Computed values

With DD-PBE0 on r²SCAN geometries, we obtain for an added Li atom in a-Zn2SiO4 (defect charge +1, ensemble average over cells) (remark: not checked against measurements; a learned potential made the glass; a lower path may be missing) an activation barrier for moving 10 Å from the ground-state site of 1.17 eV. With PBEsol on r²SCAN geometries, we obtain for an extra In atom in amorphous SiO2 (charge +1, mean over cells) (remark: the same calculation in r2SCAN missed its lab check; a learned potential made the glass) an activation barrier for moving 10 Å from the ground-state site of 0.76 eV. Calculations on an added Na atom in a-Si:H (H content 10 at.%) (defect charge +1, ensemble average over cells) with r²SCAN+rVV10 on r²SCAN geometries (remark: not checked against measurements; a learned potential made the glass; a saddle is unconfirmed) yield an activation barrier for moving 10 Å from the ground-state site of 1.96 eV. With DD-PBE0 on r²SCAN geometries, we obtain for an isolated Ca atom dissolved in bond-switching-generated amorphous SiO2 of standard density (defect charge +2, ensemble average over cells) (remark: not checked against measurements; the glass is a bond-switching model) an activation barrier for moving 10 Å from the ground-state site of 1.10 eV.